First-principles data

polar Pca2₁ phase of HfO2 with 6.25 cat.% In and compensating vacancies on 1.56% of O sites, fully relaxed, single Hf30In2O63 SQS | r²SCAN+rVV10 | average dynamical charge of In, Born (transverse) 3.61 e | average dynamical charge of Hf, Born (transverse) 5.17 e | average dynamical charge of O, Born (transverse) -2.58 e
H-capped, bilayer-stepped (000-1) surface of the 4H polytype of SiC, band of the Si-H stretch of SiH bonded to three C (2 modes per cell) at the reacting site before the step H* + H* → H2(g) (at two neighbouring atoms of a step's edge (Si-H and Si-H); with very narrow terraces), simulation cell of 2.6 nm² | rev-vdW-DF2 (remark: not checked against measurements) | out-of-plane IR intensity per cell 11 km/mol